Simulation summary

crystal; space group; theory; result; observed
Ca2TiSe4; C2/m; r2SCAN; "ρ_calc 4.10 g cm⁻³; decomposition energy (negative if stable) 171 meV/atom; cohesive energy per atom 4.42 eV atom⁻¹"; -
β-B6O; -; r2SCAN; "ρ_calc 2.63 g cm⁻³; decomposition energy (negative if stable) -41 meV/atom; cohesive energy per atom 6.47 eV atom⁻¹"; B6O (B4C type, R-3m): density = 2.64 g/cm³ (powder)
YHfGe2N5; P3m1; r2SCAN; "ρ_calc 7.39 g cm⁻³; decomposition energy (negative if stable) 126 meV/atom; cohesive energy per atom 5.57 eV atom⁻¹"; -
Zr3TaTc4C4; Pma2; r2SCAN; "ρ_calc 9.37 g cm⁻³; decomposition energy (negative if stable) 63 meV/atom; cohesive energy per atom 7.29 eV atom⁻¹; electronic density of states at the Fermi level N(E_F) 0.38 per eV per atom"; -
Ta10Ag10Zn17Ge4; P4/m; r2SCAN; "ρ_calc 10.99 g cm⁻³; cohesive energy per atom 3.74 eV atom⁻¹; electronic density of states at the Fermi level N(E_F) 0.304 per eV per atom"; -
AuScHfO5; P1; r2SCAN; "ρ_calc 7.85 g cm⁻³; cohesive energy per atom 6.16 eV atom⁻¹"; -
MgTa2Mn; P4/nmm; r2SCAN; "ρ_calc 10.66 g cm⁻³; decomposition energy (negative if stable) 37 meV/atom; cohesive energy per atom 5.24 eV atom⁻¹; electronic density of states at the Fermi level N(E_F) 0.40 per eV per atom"; -
NaMn3V4O12; Im-3; r²SCAN+U; "ρ_calc 4.87 g cm⁻³; decomposition energy (negative if stable) 39 meV/atom; electronic density of states at the Fermi level N(E_F) 0.03 per eV per atom"; -
Ga2SiO3; P1; r2SCAN; "ρ_calc 4.13 g cm⁻³; decomposition energy (negative if stable) 70 meV/atom; cohesive energy per atom 5.18 eV atom⁻¹; electronic density of states at the Fermi level N(E_F) 0.05 per eV per atom"; -
ZnCl2; R-3m; r²SCAN+rVV10; "ρ_calc 3.60 g cm⁻³; cohesive energy per atom 2.84 eV atom⁻¹"; "ZnCl2 (phase not stated): cohesive energy = 789.14 kJ/mol (atomisation enthalpy at 298 K); ZnCl2 (tetragonal): density = 2.91 g/cm³ (298 K)"
Ge4Te3S; R3m; vdW-DF-cx; "ρ_calc 5.71 g cm⁻³; decomposition energy (negative if stable) 41 meV/atom"; -
Sn4As2Se; R-3m; r²SCAN+rVV10; "ρ_calc 6.50 g cm⁻³; decomposition energy (negative if stable) 28 meV/atom; cohesive energy per atom 3.41 eV atom⁻¹; electronic density of states at the Fermi level N(E_F) 0.22 per eV per atom"; -
LaCr3As3; Pnma; r²SCAN+rVV10; "ρ_calc 5.93 g cm⁻³; decomposition energy (negative if stable) 160 meV/atom; cohesive energy per atom 4.12 eV atom⁻¹; electronic density of states at the Fermi level N(E_F) 0.50 per eV per atom"; -
B2S; P-3m1; r2SCAN; "ρ_calc 2.94 g cm⁻³; decomposition energy (negative if stable) 476 meV/atom; cohesive energy per atom 5.04 eV atom⁻¹; electronic density of states at the Fermi level N(E_F) 0.18 per eV per atom"; -
LiCa4AuSi2; I4/mcm; r2SCAN; "ρ_calc 3.69 g cm⁻³; decomposition energy (negative if stable) 87 meV/atom; cohesive energy per atom 3.34 eV atom⁻¹; electronic density of states at the Fermi level N(E_F) 0.36 per eV per atom"; -
Y4As2Se3; C2; r²SCAN+rVV10; "ρ_calc 5.13 g cm⁻³; decomposition energy (negative if stable) 4 meV/atom; cohesive energy per atom 5.54 eV atom⁻¹; electronic density of states at the Fermi level N(E_F) 0.03 per eV per atom"; -
Nb2Cr4C3; P4/nmm; r2SCAN; "ρ_calc 6.80 g cm⁻³; decomposition energy (negative if stable) 77 meV/atom; cohesive energy per atom 5.73 eV atom⁻¹; electronic density of states at the Fermi level N(E_F) 0.31 per eV per atom"; -
Ge5Se4S; Cc; r²SCAN+rVV10; "ρ_calc 5.07 g cm⁻³; decomposition energy (negative if stable) 7 meV/atom; cohesive energy per atom 3.67 eV atom⁻¹"; -
CdGaBiSe; P6_3mc; r²SCAN+D4; "ρ_calc 6.50 g cm⁻³; decomposition energy (negative if stable) 24 meV/atom; electronic density of states at the Fermi level N(E_F) 0.01 per eV per atom"; -
Y2Zn2O5; P2_1/c; r2SCAN; "ρ_calc 5.29 g cm⁻³; decomposition energy (negative if stable) 77 meV/atom; cohesive energy per atom 5.62 eV atom⁻¹"; -
Ca3MgFe4Sn12; P4_2/mmc; r2SCAN; "ρ_calc 6.47 g cm⁻³; decomposition energy (negative if stable) 156 meV/atom; cohesive energy per atom 3.40 eV atom⁻¹; electronic density of states at the Fermi level N(E_F) 0.46 per eV per atom"; -
Zn2In2Se5; Pm; r²SCAN+rVV10; "ρ_calc 5.50 g cm⁻³; decomposition energy (negative if stable) 11 meV/atom; cohesive energy per atom 3.21 eV atom⁻¹"; -
Nb2Cu2B; C2/c; r2SCAN; "ρ_calc 8.29 g cm⁻³; decomposition energy (negative if stable) 75 meV/atom; cohesive energy per atom 5.66 eV atom⁻¹; electronic density of states at the Fermi level N(E_F) 0.42 per eV per atom"; -
TaRu3; Pm-3m; r2SCAN; "ρ_calc 13.85 g cm⁻³; decomposition energy (negative if stable) 65 meV/atom; cohesive energy per atom 6.91 eV atom⁻¹; electronic density of states at the Fermi level N(E_F) 1.02 per eV per atom"; -
FrFe2Cl7; R-3m; r²SCAN+U; "ρ_calc 2.88 g cm⁻³; decomposition energy (negative if stable) 309 meV/atom"; -
SrZrN2; R-3m; r2SCAN; "ρ_calc 5.89 g cm⁻³; cohesive energy per atom 5.83 eV atom⁻¹"; -
SnGe2Sb; C2/m; r²SCAN+rVV10; "ρ_calc 6.23 g cm⁻³; decomposition energy (negative if stable) 48 meV/atom; cohesive energy per atom 3.55 eV atom⁻¹; electronic density of states at the Fermi level N(E_F) 0.25 per eV per atom"; -
BaMgSn2Se6; P-62m; r2SCAN; "ρ_calc 4.75 g cm⁻³; decomposition energy (negative if stable) 266 meV/atom; cohesive energy per atom 3.33 eV atom⁻¹"; -
CoSnF4; P2_1/c; r²SCAN+U+rVV10; "ρ_calc 5.10 g cm⁻³; decomposition energy (negative if stable) 6 meV/atom"; -
In5Si2; P-3m1; r2SCAN; "ρ_calc 5.90 g cm⁻³; cohesive energy per atom 3.04 eV atom⁻¹; electronic density of states at the Fermi level N(E_F) 0.28 per eV per atom"; -
PtWSe4; P21/m; r²SCAN+rVV10; "ρ_calc 8.96 g cm⁻³; decomposition energy (negative if stable) 79 meV/atom; cohesive energy per atom 4.67 eV atom⁻¹; electronic density of states at the Fermi level N(E_F) 0.28 per eV per atom"; -
Nb3Rh2As2; P2_1/m; r²SCAN+rVV10; "ρ_calc 9.56 g cm⁻³; decomposition energy (negative if stable) 70 meV/atom; cohesive energy per atom 6.08 eV atom⁻¹; electronic density of states at the Fermi level N(E_F) 0.54 per eV per atom"; -